First-principles data

## Al2Ca (Fd-3m), Al vacancy
RPBE + dilute-defect thermodynamics results
remark: not checked against measurements
effective energy of formation of the defect at low temperature, stoichiometric crystal: 1.20 eV

## reaction Al(iPr-amd)Cl* → AlCl* + iPr-amd* on Al/Ni-terminated NiAl(110), iPr-amd: N,N'-diisopropylacetamidinate
r2SCAN+rVV10//rev-vdW-DF2 results
remark: the same calculation in rev-vdW-DF2 missed its lab check; the saddle has no imaginary mode on a rigid slab; DFT didn't follow the whole path
forward activation barrier from the adsorbed reactant: 0.96 eV

## pre-reaction complex of the gas-phase protolysis TaCl5 + (CH3)2NNH2 → Ta(CH3N(CH3)NH)Cl4 + HCl, singlet
ωB97X-D3(BJ) results
Ta-Cl internuclear distance for the bond broken in going from reactants to products: 2.33 Å
Ta-Cl Mayer bond order (bond broken by the reaction): 1.11
H-N internuclear distance for the bond broken in going from reactants to products: 1.02 Å
H-N Mayer bond order (bond broken by the reaction): 0.95
Ta–N distance (bond formed in the reaction): 2.35 Å
Ta-N Mayer bond order (bond formed by the reaction): 0.43

## bare Cu(111), reaction Ru(EtCp)2 → C14H17Ru* + H* (by C-H scission; Ru(EtCp)2 = bis(ethylcyclopentadienyl)ruthenium) at a full inhibitor layer of hexanethiol (bound by HexSH → C6H13S* + ½ H2; 6.1 per nm²), less one molecule per cell,, 1.48 nm² cell, gas at 10 Pa
transition-state theory on rev-vdW-DF2//r2SCAN+rVV10 results
remark: not checked against measurements; a higher saddle may lie on the way; an unconfirmed saddle; the inhibitors move aside, over an unknown barrier; with estimated vibrations
E_a(from adsorbed state, 250 °C) in the Arrhenius rate law: 3.00 eV
log10 of the rate constant from the adsorbed state in s⁻¹ at 250 °C: -15.0
log10 k_r (reverse reaction, k_r in s⁻¹) at 250 °C: 10.8
log10 of the reaction probability per surface collision at 250 °C: -29.1

## interstitially incorporated O2 molecule in amorphous InGaZnO4 prepared by melt quenching at 3 K/ps, at a site beside a void where it rests at charge 0 as a triplet O2 molecule, with O bonded to no metal, and O bonded to no metal
HISS results
remark: a learned potential made the glass; not checked against measurements, and a related check on crystals missed; one site in one model
effective electron correlation energy (U): -0.40 eV

## hydroxylated α-Al2O3(0001), with 15.3 bridging OH per nm², C atom (in C2H6In; bonded to 3 H and In; one of 2 alike) of the adsorbed product of the step O-H* + InMe3 → O-InMe2* + CH4, coverage 0.73 per nm²
r2SCAN ΔSCF on r2SCAN+rVV10 geometries results
remark: not checked against measurements; the product may have lower forms
C 1s core-electron binding energy shift (ΔCEBE) from C attached to 3 H and one In in gaseous Me3In: -1.18 eV
initial-state part of the C 1s shift (relative to C bonded to 3 H and In in gaseous InMe3): -0.32 eV
final-state (screening) part of the C 1s shift (relative to C bonded to 3 H and In in gaseous InMe3): -0.86 eV

## first transition state in the aqueous cleavage of the Ge-N bond of Ge(OH)3-NHGeH3 (a cluster model of germanium oxynitride) by H3PO4, 3 further explicit waters, etchant at 1 mol/L, associative path; at this point: Ge-O forms
B3LYP-D4/C-PCM results
distance between the central Ge and the leaving N: 1.925 Å
magnitude of the imaginary vibrational frequency: 61 cm-1
d(Ge–O) of the forming bond: 2.911 Å
bond angle between the attacking and departing groups: 166 °

## the gas-phase dissociative electron attachment e⁻ + SiH3(OMe) → SiH3 + OCH3⁻
PBE0-D3(BJ)//ωB97X-D3(BJ) results
remark: not checked against measurements
thermochemical threshold E_th(0 K): 3.02 eV

## amorphous Ta2O5 with 4.7 OH per nm², reaction OH* + AcOH → OAc* + H2O (AcOH = acetic acid), 1.27 nm² cell
r2SCAN+rVV10 results
remark: this method missed its lab check on barriers; an approximate top, which may be no true saddle; one patch of a glass that a learned potential made; the slab has a lower form
E_a from the adsorbed state: 0.36 eV
transition-state level, with the zero of energy at the separated reactants: -1.20 eV

## scission of surface-bound CH2NH into surface-bound CH2 and NH on Ir(111)
r2SCAN+rVV10//rev-vdW-DF2 results
remark: the same calculation in rev-vdW-DF2 missed its lab check
forward activation barrier from the adsorbed reactant: 1.48 eV
apparent activation barrier, referenced to the gas-phase reactant: -0.70 eV

## gas-phase dissociation GaMe3(OMe2) → GaMe2(OMe2) + CH3
PBE0-D3(BJ)//ωB97X-D3(BJ) results
remark: not checked against measurements
D_0: 3.22 eV

## an O vacancy near the interface of SiO2 on Si(001) (model 2), 5.0 Å into the amorphous SiO2 from interface 1, total charge +1, reaction: Si-H-Si → Si-Si + H on a nearby anion
r2SCAN + transition-state theory with a kT/h prefactor results
remark: one path at one site in one model; the products have a lower arrangement; not checked against measurements
log10(k_rev/s⁻¹) with zero-point energy correction at 125 °C: -0.4
log10(k_rev/s⁻¹) with zero-point energy correction at 400 °C: 5.3

## gas-phase dissociative ionization e⁻ + Ga(NEtMe)2 → Ga(NEtMe) + NEtMe⁺ (rearranged) + 2 e⁻
PBE0-D3(BJ)//ωB97X-D3(BJ) results
remark: not checked against measurements
thermochemical threshold E_th(0 K): 6.25 eV

## the aqueous cleavage of the Sn-O bond of Sn(OH)3-OIn(OH)2(H2O) (a cluster model of an oxide of In, Ga, Zn or Sn, such as IGZO or ITO) by oxalic acid, 3 further explicit waters, etchant at 1 mol/L, a path on which the metal first binds the new group
PBE0-D3(BJ)/SMD//B3LYP-D4 results
remark: this method missed its lab check; the vibrations don't confirm a saddle; includes the metal's uptake of water; the metal may hold too few waters; forms with a further bridge, which can be much lower, were left out
activation free energy from the separated reactants to the first transition state (Sn–O bond formation) at 25 °C: -14.0 kJ/mol

## 5-atom ruthenium nucleus on the clean AlN(10-10) surface, unreacted with the surface
r2SCAN+rVV10 results
remark: this method missed its lab check; a larger cell may hold a lower, longer shape
energy of the heaped or upright form less the flat-lying form: 0.22 eV

## dissociative electron attachment to gas-phase GeF3(OH) producing GeF3⁻ and OH
ωB97M-V//ωB97X-D3(BJ) results
remark: not checked against measurements
thermochemical threshold E_th(0 K): 0.53 eV

## EuGe2-type CaSi2, r2SCAN structure
LAK + Boltzmann transport with a constant mean free path results
remark: not checked against measurements
Δρ_⊥/ρ_0 (orbital, averaged over three axes, Bλ = 100 T·nm): 0.77 %
Δρ_⊥/ρ_0 (orbital, averaged over three axes, Bλ = 1000 T·nm): 44 %
relative resistivity change from orbital motion in a longitudinal magnetic field, averaged over three axes at Bℓ = 100 T nm: 0.21 %
relative resistivity change from orbital motion in a longitudinal magnetic field, averaged over three axes at Bℓ = 1000 T nm: 8.2 %

## Sb on Mo's site in free-standing monolayer 2H-MoTe2
HSE06 results
stable charge state, max.: 1 e
q_min (stable charge states): -1 e

## clean Mo(110), B atom (bonded to 3 Cl, and to 3 Mo of the surface) of intact adsorbed BCl3, coverage 0.89 per nm²
r2SCAN ΔSCF on r2SCAN+rVV10 geometries results
remark: not checked against measurements; at best metastable, as a reacted form is lower
XPS chemical shift of B 1s vs. B bonded to 3 Cl in BCl3(g) (adsorbate-free surface work function added): -3.65 eV
initial-state B 1s CLS vs B bonded to 3 Cl in BCl3(g), after adding Φ of the adsorbate-free surface: -0.44 eV
screening contribution to the B 1s binding energy shift with respect to B bound to 3 Cl in gaseous BCl3, with the work function of the adsorbate-free surface added: -3.21 eV

## bare Co(0001), reaction Ru(tmm)(CO)3 → C7H5O3Ru* + H* (by C-H scission; Ru(tmm)(CO)3 = tricarbonyl(trimethylenemethane)ruthenium) at a full inhibitor layer of (dimethylamino)trimethylsilane (bound by SiMe3(NMe2) → SiC5H14N* + ½ H2; 2.0 per nm²), less one molecule per cell,, 1.47 nm² cell, gas at 10 Pa
transition-state theory on r2SCAN+rVV10 results
remark: not checked against measurements; an unconfirmed saddle; assumes that the H is carried off; no path to this product was searched; with estimated vibrations
log10(net TOF / s⁻¹) at 150 °C, without competing reactions: 4.0
log10(net TOF / s⁻¹) at 250 °C, without competing reactions: 4.2
log10(net TOF / s⁻¹) at 350 °C, without competing reactions: 4.1

## (0001)-oriented wurtzite Al0.67Sc0.33N between short-circuited titanium-terminated TiN(111) electrodes, 8 cation planes thick, ordered alloy with zigzag chains of the rarer cation, rock-salt TiN strained to fit the film, abrupt single-domain model, with 1/3 N removed for each outermost cation at its top interface, polarized away from the top interface, at the interface that the polarization points away from
r2SCAN+rVV10 results
remark: not checked against measurements; the electrode is strained by up to 5.6%
N(film)–Ti(electrode) contacts per unit interface area: 21.7 per nm²
shortest N(film)–Ti(electrode) distance: 2.23 Å
mean separation of film N and electrode Ti atoms in contact across the interface: 2.33 Å
Al(film)–Ti(electrode) contacts per unit interface area: 25.3 per nm²
shortest Al(film)–Ti(electrode) distance: 2.53 Å
mean separation of film Al and electrode Ti atoms in contact across the interface: 2.95 Å

## h-BN-like AlN with 16.7% La substitution on the cation sublattice, layers constrained to be planar, stress-free, one quasi-random Al40La8N48 cell
HSE06 on r2SCAN+rVV10 geometries results
remark: not checked against measurements
valence band top measured from that of the wurtzite phase, using anion alignment: 0.57 eV
E_CBM − E_CBM(wurtzite), aligned at the anions: -0.19 eV

## Ta(HCl)(NH2)Cl2 adsorbed on N-terminated ε-TaN(10-11)
rev-vdW-DF2 results
remark: this method missed its lab check; some starts fell apart, so it may be short-lived
reaction energy to form it from solid tantalum and gaseous HCl, NH3 and H2: -5.47 eV

## wurtzite ZnO with In on 4.17% of the cation sites and compensating vacancies on 2.08% of the cation sites, stress-free, one quasi-random Zn45In2O48 cell
r2SCAN+rVV10 results
mean net Bader charge of Zn: 1.29 e
mean net Bader charge of In: 1.86 e
mean net Bader charge of O: -1.29 e

## α-quartz SiO2(10-10) with 7.6 vicinal silanols per nm², Si atom (in C3H9Si; bonded to 3 C, and to O of the surface) of the adsorbed product of the step O-H* + SiMe3(NMe2) → O-SiMe3* + HNMe2, coverage 0.76 per nm²
r2SCAN on r2SCAN+rVV10 geometries results
remark: the product may have lower forms
net Bader charge of the silicon atom in the ground state: 2.89 e
Bader charge on Si in the core-hole state, including the charge of the hole: 2.17 e
Bader electrons gained by the adsorbate upon core-hole creation (overestimates the charge transfer): 0.20

## amorphous indium gallium zinc oxide with an atomic ratio of In:Ga:Zn = 2:1:2, H atom (neighbours In at 1.81 Å (which has 5 O), In at 2.00 Å (5 O); nearest O at 2.43 and 2.63 Å) at interstitial H (charge -1; as H on metal; nearest metals In at 1.8 Å, In at 2.0 Å, In at 3.0 Å, Ga at 3.0 Å and Zn at 3.2 Å)
LAK on r2SCAN geometries results
remark: such values missed their lab check, which had only other elements; a learned potential made the glass; usually not the lowest form at this charge
quadrupolar coupling C_Q(²H): 0.044 MHz
EFG tensor asymmetry: 0.70

## NbP (I41md), suspended 0.93 nm diameter [110]-oriented nanowire, 20 atoms per repeat, as Nb10P10
r2SCAN results
remark: partly reconstructed from the ideal cut; magnetic here, unlike the bulk, perhaps spuriously
average bond length change upon relaxation from the ideal cut: 0.0 %
max. NW cross-sectional width (nucleus to nucleus): 7.6 Å

## AlRu (Pm-3m), sulfur trapped by the aluminum vacancy, S next to 8 Ru and 6 Al
r2SCAN results
remark: rough, from a coarse k-mesh
relaxation volume ΔV_rel: -2.1 Å³

## gas-phase dissociative electron attachment e⁻ + IrCp(C2Me2)(CO) → IrCp(CO)⁻ + MeC≡CMe, C2Me2: 2-butyne
r2SCAN-D4//ωB97X-D3(BJ) results
remark: not checked against measurements
thermochemical threshold E_th(0 K): 0.95 eV

## MoP (P-6m2), suspended (10-10)-oriented film, 0.84 nm in thickness,, 6 atomic layers, unlike faces with the top one P-terminated, with 9.7 F atoms/nm² adsorbed in an ordered layer on the top face, 300 K, current along [0001]
RPBE on rescaled r2SCAN geometries results
remark: not checked against measurements
Sharvin conductance per width G_Sh/W at a Fermi-level offset of -0.2 eV: 7.31 G₀/nm
Sharvin conductance per width G_Sh/W at a Fermi-level offset of -0.1 eV: 8.02 G₀/nm
Sharvin conductance per width G_Sh/W at a Fermi-level offset of +0.1 eV: 7.31 G₀/nm
Sharvin conductance per width G_Sh/W at a Fermi-level offset of +0.2 eV: 5.82 G₀/nm

## perovskite SrTiO3 with 4 Ca for Sr in 8 formula units, one quasi-random cell, (001) film at -1% biaxial strain, space group Pm, pseudocubic axes a ≤ b, single domain at 0 K and fixed strain
LDA results
remark: the same calculation in r2SCAN+rVV10 missed its lab check; the perovskite cell's tilts and polarity may come from its cation order; for one orientation of the dopants; seems to include a switch that may be irreversible; the cell is polar, so this may be a frozen ferroelectric's response; omits the quantum motion that keeps real SrTiO3 non-polar
effective dielectric constant perpendicular to the film plane over a ±1 MV/cm field range: 311
induced OOP polarization at 1 MV/cm (dielectrically stiffer sense): 5.62 μC/cm²
electrostatic energy density stored at 1 MV/cm in the dielectrically stiffer direction along the film normal: 2.60 J/cm³

## a stack of WSe2, MoSe2 and WSe2 (bottom to top) in AbA CaC AbA stacking, sites lettered from the bottom, anions in capitals, strained to a common lattice
optB86b-vdW results
remark: not checked against measurements
valence band maximum with respect to the top-surface vacuum level: -5.187 eV
conduction-band minimum (CBM) measured from the upper-surface vacuum level: -4.086 eV